First-principles data

Calculations on Mg₂SeF₂ (I4₁/amd) with HSE06 yield a computed direct band gap of 4.21 eV, a computed E_g^SOC of 4.07 eV, a density of 3.04 g/cm3 and a decomposition energy (negative if stable) of 96 meV per atom.

With r2SCAN, we obtain for Ca₂Pt₃Ga (R-3m) a net magnetization of 0.00 μB/atom.

Calculations on the (111) surface of Ba₅Au₆ (Cmmm) with r2SCAN yield a surface formation energy of 0.48 J m-2.

With r2SCAN, we obtain for Y2Sc3Ru4 (I4/mmm) a shear elastic modulus of 40 GPa and a Young's modulus of 106 GPa.

With HSEsol, we obtain for Sn₂Ge₉Si₂ (P222₁) a net magnetization of 0.00 μB/atom.

With r2SCAN+U+rVV10, we obtain for Sr₃CuNb₂O₉ (C2/m) a net magnetization of 0.00 μB/atom.

With r2SCAN, we obtain for the (01-12) surface of CaPd₉Hg₂ (R-3m) a surface formation energy of 1.12 J m-2.

With r2SCAN, with faces that a learned potential relaxed and DFT didn't, we obtain for MoFe3B4 (Pm) a nanoparticle formation energy ΔE_f at a size of 5 nm, using slab models relaxed only with a machine-learned interatomic potential of -0.086 eV/atom.

With a learned potential, we obtain for Cr2Ti2O7 (P-1) (pair: Cr Ti) a minimum MLIP antisite pair formation energy (cells relaxed with the MLIP, not with DFT) of 0.09 eV and a MLIP energy of the most stable alternative ordering relative to the crystal (smallest cells, or any cell if clearly below the crystal, relaxed with the MLIP but not DFT) of 1 meV per atom.

Calculations on WTe₃O₁₂ (P2₁) (spin-restricted) with r2SCAN+rVV10 yield a volume of 12.3 Å3/atom.

With r2SCAN, we obtain for MgNbO₃ (P-3c1) a volume of 10.8 Å3/atom.

With r2SCAN, we obtain for the (101) surface of Ni₂SnSb (Pmmn) an adsorption energy of intact H₂ (r²SCAN) of -0.10 eV.